Simulation summary

DD-PBE0 on HSE06 geometries predicts that substitutional lanthanum on the hafnium site neighboring substitutional indium on the hafnium site in monoclinic HfO2 (-1 charge state, S = 1/2, symmetry close to C1) (remark: this charge is never the stable one) has a net spin on all the Hf atoms of -0.02 electrons, a net spin on all the In atoms of -0.01 electrons, a net spin on all the La atoms of 0.02 electrons and a net spin on all the O atoms of 1.00 electrons.